Simulation summary

DFT-r2SCAN run on ZrNiSi3 (Cmmm, No. 65) finished: E_form = -0.63 eV atom⁻¹
rev-vdW-DF2 run on Mo3PtS7Te (Pm, No. 6) finished: E_form = -0.66 eV atom⁻¹
DFT-PBEsol run on TaNb5C6 (R32, No. 155) (remark: doubtful: the cells may differ in a second way, such as a distortion that only some of them made, so their differences needn't come from the stated change) finished: E_form = -0.44 eV atom⁻¹
rMS-RPBEl run on Mg4HfSiO8 (P3m1) finished: E_form = -2.67 eV atom⁻¹
rev-vdW-DF2 run on SbNS2Cl6 (Immm, No. 71) finished: E_form = -0.51 eV atom⁻¹
DFT-HSE06 run on Fe3Cu4 (R3, No. 146) (remark: doubtful: it includes the strain energy of another functional's geometry) finished: E_form = 0.15 eV atom⁻¹
DFT-PBEsol run on HgSc4As4Se (R3m) finished: E_form = -0.71 eV atom⁻¹
DFT-PBEsol run on BeZnPb2As4 (I-42m, No. 121) finished: E_form = 0.02 eV atom⁻¹